{"compound": "beta-gallia", "system": "Be_Ga-Ca_Ga, charge -1, spin 1/2, on the Ga site with 4 O at a mean 1.84 Å and the Ga site with 6 O at a mean 2.00 Å, about C1 symmetry, nucleus: Ga with 4 O at 1.84 to 1.87 Å, 2.92 Å from the atom with the most spin", "method": "r2SCAN on HSE06 geometries", "remark": "the isotropic part lacks core polarization; in a test radical the isotropic part was over 25% off the all-electron value", "isotropic ⁶⁹Ga hyperfine coupling a [MHz]": -21.0, "axial ⁶⁹Ga hyperfine coupling b (A∥ = a + 2b) [MHz]": 0.72}
{"compound": "wurtzite GaN", "space_group": "P63mc", "system": "Mg on Ga's site next to Zn on Ga's site, charge -1, spin 1/2, about C1 symmetry, nucleus: Ga with 4 N at 1.92 to 1.96 Å, 3.64 Å from the atom with the most spin", "method": "r2SCAN on HSE06 geometries", "remark": "the isotropic part lacks core polarization; in a test radical the isotropic part was over 25% off the all-electron value", "isotropic ⁶⁹Ga hyperfine coupling a [MHz]": -28.4, "axial ⁶⁹Ga hyperfine coupling b (A∥ = a + 2b) [MHz]": 0.61}